DFT results

Ge<sub>3</sub>N<sub>8</sub>Sn<sub>3</sub> (space group R-3m) / r²SCAN (remark: doubtful) / lattice parameter c: 14.94 Å
SnC (space group P3m1) / PBE / V/N: 16.4 A^3/atom
HgMg<sub>7</sub>Se<sub>6</sub>Te<sub>2</sub> (space group Amm2) / PBEsol / V/N: 28.1 A^3/atom
AlNO4 (space group P3221) / PBEsol (remark: without LO-TO splitting) / highest optical phonon frequency at Γ: 1047 cm-1
Al<sub>5</sub>InP<sub>6</sub> (space group Cm) / PET-OMAD-S (machine-learned potential) / ΔE<sub>f</sub>: -0.50 eV/atom
BrCa<sub>2</sub>N (space group R-3m), +2.25% biaxial strain in the (0001) plane / LDA / total energy per atom referenced to zero strain: 9.286 meV/atom / average in-plane stress (tensile positive): 3.319 GPa
Bi<sub>2</sub>FeO<sub>6</sub>Ru (space group R3), -0.8% uniaxial strain along [0001] / MACE-MPA-0 (machine-learned potential) / V/N: 12.9 A^3/atom
wurtzite CdSe (space group P63mc) / PBE+D3(BJ) / frequency of the lowest Γ-point optical mode (negative values denote imaginary frequencies): 30.15 cm-1
SSeZn<sub>2</sub> (space group R3m) / Stillinger-Weber (force field) / total energy with respect to the P3m1 structure: -0.01 meV/atom
GaN (space group Fm-3m), on the lattice of ScN / LDA (remark: doubtful) / DOS near E<sub>F</sub> (about ±0.2 eV): 0.092 states/eV per atom
Si / SCC-DFTB (tight binding) / calculated minimum vertical band gap: 1.267 eV; vs experiment: smallest direct gap 3.4 eV (300 K)
LuIn2Ge (space group P4/mmm) / PW91 / elastic tensor component C<sub>13</sub>: 47.00 GPa / elastic tensor component C<sub>33</sub>: 80.83 GPa / elastic tensor component C<sub>44</sub>: 22.61 GPa / VRH Poisson's ratio: 0.334 / polycrystalline longitudinal sound velocity: 3.250 km/s / polycrystalline transverse sound velocity: 1.624 km/s